Task: estimate the HSE06 hybrid DFT result for C on Al's site next to a vacancy of Al in α-Al2O3 [R-3c] (charge -1, spin 1/2, about C1 symmetry, nucleus: Al with 6 O at 1.84 to 1.98 Å, 1.87 Å from the atom with the most spin).
Answer: aluminum-27 nuclear quadrupole coupling eQV_zz/h -2.00 MHz, electric field gradient asymmetry parameter 0.59, local spin population from Voronoi analysis -0.005 electrons, PAW-sphere s spin population of the atom -0.002 electrons and l = 1 component of the spin population in the atom's PAW sphere -0.004 electrons

Q: What does HSE06 hybrid DFT give for an arsenic atom occupying an aluminum lattice site in w-AlN (charge +1, spin 1/2, about Cs symmetry, nucleus: Al with 4 N at 1.87 to 1.91 Å, 1.91 Å from the atom with the most spin) (remark: this charge is never the stable one)?
A: The aluminum-27 nuclear quadrupole coupling eQV_zz/h is 4.41 MHz, the electric field gradient asymmetry parameter is 0.66, the local spin population from Voronoi analysis is 0.004 electrons, the PAW-sphere s spin population of the atom is -0.001 electrons and the integrated d spin density inside the atomic PAW sphere is 0.001 electrons.